Mn:HfO2 in the non-polar Pbcn phase, with Mn on 3.12% of cation sites and compensating V_O on 1.56% of O sites, zero stress, one Hf31MnO63 special quasirandom structure (SQS)
functional: r2SCAN+rVV10
mean q_B(Mn): 1.50 e
mean q_B(Hf): 2.73 e
mean q_B(O): -1.37 e

polar orthorhombic (Pca21) ZrO2 with Mn on 9.38% of the cation sites and compensating vacancies on 4.69% of the O sites, stress-free, one quasi-random Zr29Mn3O61 cell
functional: r2SCAN+rVV10
remark: a more distorted form of the stress-free polar phase is lower
mean q_B(Mn): 1.51 e
mean q_B(Zr): 2.68 e
mean q_B(O): -1.35 e

Mn:HfO2 in the non-polar Pbcn phase, with Mn on 6.25% of cation sites and compensating V_O on 3.12% of O sites, zero stress, one Hf30Mn2O62 special quasirandom structure (SQS)
functional: r2SCAN+rVV10
mean q_B(Mn): 1.50 e
mean q_B(Hf): 2.73 e
mean q_B(O): -1.37 e